Simulation summary

When tetragonal Ga2MoNb2 (P4/mbm) is calculated with PET-OMAD-S (machine-learned potential), the bulk modulus K is 180 GPa. We ran r2SCAN+D3(BJ) on NS2 (P-1) (at 4.5 GPa) and found that its bulk modulus K is 57 GPa. We ran PBEsol on trigonal CMn2 (P-3m1) and found that its bulk modulus K is 196 GPa. When hexagonal Pd3Zn (P63/mmc) (cell parameters taken from MnPd3) is calculated with PET-OMat-S (machine-learned potential), the bulk modulus K is 147 GPa.